Relaxed structures from a DFT study of the aqueous cleavage of the Mo-O bond of MoO2(OH)-OMoO2OH (a cluster model of MoO3) by acid hydrolysis with H3O⁺; 4 further explicit waters, hydrolysis

They can include metastable forms and fragments. Learned potentials proposed many of the starting structures.

The reactants' complex (13 H, 2 Mo and 12 O atoms, charge +1, singlet), relaxed in B3LYP-D4 in a continuum of water:
27
pbc="F F F"
O -0.133 1.179 -1.538
Mo -0.391 2.232 -0.201
O -1.167 3.634 -0.762
O 1.211 2.735 0.557
O -1.489 1.398 1.04
Mo -1.668 -0.161 2.134
O -2.465 -1.422 1.227
O -0.086 -0.705 2.637
O -2.601 0.2 3.528
O -1.702 -2.148 -1.132
O 3.225 1.055 0.946
O -2.382 -0.22 -2.644
O 1.904 -1.203 1.106
O 0.808 -1.397 -1.224
H 1.984 2.1 0.676
H 1.115 -1.034 1.737
H -2.071 -1.4 -1.747
H -2.007 -1.92 -0.187
H -0.702 -2.003 -1.149
H 3.871 1.055 0.218
H 3.733 1.286 1.743
H -3.226 0.207 -2.425
H -1.69 0.425 -2.39
H 1.509 -1.327 0.174
H 2.454 -0.355 1.076
H 1.365 -1.748 -1.939
H 0.602 -0.461 -1.459

The products' complex (13 H, 2 Mo and 12 O atoms, charge +1, singlet), relaxed in B3LYP-D4 in a continuum of water:
27
pbc="F F F"
O -2.834 0.437 1.082
Mo -1.976 -0.767 0.217
O -1.344 -0.042 -1.26
O -3.031 -2.257 -0.218
O -0.606 -1.279 1.201
Mo 1.506 -2.412 -1.655
O 0.879 -3.111 -0.055
O 2.612 -1.132 -1.34
O 2.312 -3.636 -2.513
O 0.859 0.689 2.051
O -0.057 2.176 -0.871
O 0.096 -1.78 -2.681
O 2.221 1.211 -0.093
O -0.983 2.491 1.563
H -3.97 -2.307 0.034
H 0.383 -2.466 0.534
H 0.336 -0.144 1.787
H 3.029 1.75 -0.075
H 0.181 1.44 2.013
H 0.891 1.864 -0.663
H -0.571 1.335 -1.127
H -0.443 2.451 0.023
H -0.452 -1.052 -2.259
H 1.498 0.874 1.28
H 2.438 0.37 -0.573
H -1.819 1.975 1.561
H -1.152 3.321 2.036

The products' complex (13 H, 2 Mo and 12 O atoms, charge +1, singlet), relaxed in B3LYP-D4 in a continuum of water:
27
pbc="F F F"
O 0.761 -0.605 2.32
Mo 0.27 0.993 2.694
O -1.562 1.107 2.262
O 1.263 2.197 1.716
O 0.55 1.295 4.338
Mo -1.349 -1.328 -1.409
O -2.926 -0.504 -2.052
O -0.823 0.811 -0.848
O -0.318 -1.319 -2.757
O -2.237 -1.039 0.669
O 2.734 -0.937 -1.198
O -1.887 -2.932 -1.262
O 0.372 -1.582 -0.181
O 1.748 1.56 -0.763
H 1.523 1.969 0.761
H -2.853 0.305 -2.588
H -2.047 -0.232 1.204
H 0.4 -1.249 0.75
H -2.168 -1.795 1.274
H 0.124 1.113 -0.882
H 2.884 -1.202 -2.12
H 3.5 -1.269 -0.702
H -2.204 1.514 2.872
H -1.366 1.53 -1.205
H 1.262 -1.376 -0.589
H 2.252 0.73 -0.949
H 2.097 2.244 -1.355

The products' complex (13 H, 2 Mo and 12 O atoms, charge +1, singlet), relaxed in B3LYP-D4 in a continuum of water:
27
pbc="F F F"
O -3.99 0.276 -0.774
Mo -2.406 0.732 0.14
O -1.375 1.328 -1.078
O -1.688 -1.327 -0.363
O -2.924 2.085 1.016
Mo 2.187 -0.939 -0.856
O 0.709 -1.466 -1.553
O 1.421 -0.562 0.917
O 3.072 -2.346 -0.514
O 1.387 1.254 -1.241
O 3.217 -0.387 -2.377
O -0.837 0.421 1.552
O 3.83 0.387 0.164
O -3.319 -0.686 1.734
H -0.805 -1.412 -0.808
H -4.287 -0.641 1.799
H 1.728 1.921 -0.625
H -1.737 -2.01 0.325
H 0.066 0.026 1.263
H -3.926 -0.358 -1.511
H 2.942 0.454 -2.78
H -0.659 1.167 2.149
H 0.407 1.323 -1.196
H 3.521 1.092 0.757
H 2.014 -0.573 1.685
H 4.435 0.815 -0.464
H -2.981 -0.571 2.638

The reactants' complex (13 H, 2 Mo and 12 O atoms, charge +1, singlet), relaxed in B3LYP-D4 in a continuum of water:
27
pbc="F F F"
O -1.341 -0.846 -3.404
Mo -1.598 0.508 -2.402
O -3.264 0.828 -2.487
O -0.989 1.932 -3.536
O -1.551 -0.446 -0.693
Mo -1.17 -1.22 0.918
O -1.499 -2.866 0.652
O 0.016 -1.636 2.705
O -2.428 -0.686 1.939
O 0.831 0.341 -2.003
O 0.901 -1.315 0.118
O -1.151 2.151 -0.858
O -0.214 0.945 1.414
O 2.576 -1.134 2.25
H -0.077 1.891 -3.868
H 2.935 -0.29 2.572
H -0.592 2.879 -1.172
H 1.319 0.014 -2.778
H -0.323 -1.208 3.509
H 1.011 -0.711 -0.661
H 1.671 -1.189 0.721
H -0.772 1.837 -0.002
H 1.24 1.194 -1.778
H -0.54 1.33 2.244
H 1.001 -1.468 2.679
H 0.757 0.968 1.474
H 3.252 -1.803 2.446
